Simulation summary

crystal & space group & case & method & remark & calculated band gap [eV] & observed \\
\hline
rock-salt LiBr & Fm-3m & - & HSE06@PBE & - & 6.29 & band gap = 7.6 eV (rock salt, mostly low-temperature values) \\
NaZnSb & P4/nmm & (100)-oriented surface, 4.4 Å thick & DFT-PBEsol & - & 0.40 & - \\
SnPt$_3$S$_2$Se$_6$ & P2/m & - & rev-vdW-DF2 & - & 0.00 & - \\
SrMg$_2$N$_2$ & P$\bar{3}$m1 & (11$\bar{2}$0)-oriented surface, 5.5 Å thick & DFT-PBE & doubtful: the gap is so narrow that the bands may be crossed or inverted & 0.11 & - \\
WSeTe & P-3m1 & - & DFT (LDA) & - & 0.58 & - \\
FeNiSn2 & P6/mmm & - & DFT-PBE & - & 0.00 & - \\
orthorhombic ZnSiN$_2$ & Pna2$_1$ & (100)-oriented surface, 5.3 Å thick & PBE+D3(BJ) & - & 2.31 & - \\
SnBiSbTe4 & R3m & sheet, 1 layer & DFT (LDA) & - & 0.61 & - \\
ferroelectric LiTaO$_3$ & - & - & HSE06@PBE & - & 5.58 & band gap = 4.6 eV \\
MoPt$_2$ & Immm & - & optB88-vdW & - & 0.00 & - \\
Rb$_2$N$_2$O$_3$Se$_3$ & Pm & - & HSE06@PBE & - & 2.31 & - \\
ordered W$_{0.5}$Mo$_{0.5}$Te$_2$ & Pmmn & 2D sheet, 2-layer & HSE06@PBE & - & 1.39 & - \\
CaCdS$_2$O$_8$ & Amm2 & (010)-oriented surface, 10.4 Å thick & HSE06@PBE & - & 5.57 & - \\
SrMg$_3$ & P6$_3$/mmc & - & DFT (LDA) & - & 0.00 & - \\
ordered In$_{0.2}$Ga$_{0.4}$Al$_{0.4}$Sb & R3m & (11$\bar{2}$0)-oriented surface, 8.9 Å thick & DFT-PBE & - & 0.76 & - \\
Si$_2$CGe & P3m1 & (11$\bar{2}$0)-oriented surface, 6.9 Å thick & DFT-r2SCAN & - & 0.35 & - \\
YAlGaN$_3$ & Cc & - & GW (G0W0 from PBE) & - & 3.53 & - \\
Bi$_4$Te$_2$Se & R$\bar{3}$m & (11$\bar{2}$0)-oriented surface, 11.0 Å thick & DFT-HSE06 & - & 0.00 & - \\
ordered Mg$_2$Si$_{0.5}$Ge$_{0.5}$ & P4/mmm & (101)-oriented surface, 7.2 Å thick & HSE03 & - & 0.94 & - \\
BeSnP2 & I-42d & - & DFT-PBE & - & 0.92 & - \\
ZrSnS$_4$ & P2/m & 2D sheet, number of layers: 1 & DFT-HSE06 & - & 1.10 & - \\
Mn & Fm-3m & (311) surface, 13.6 Å film & DFT-PBE & doubtful & 0.00 & bulk Mn (phase not stated): band gap = 0 eV (a metal, no gap) \\
MnFe2Ni3 & P2/m & (001) surface, 18.2 Å film & DFT (LDA) & - & 0.00 & - \\
CuScW$_2$O$_8$ & C2/c & - & DFT-HSE06 & - & 1.71 & - \\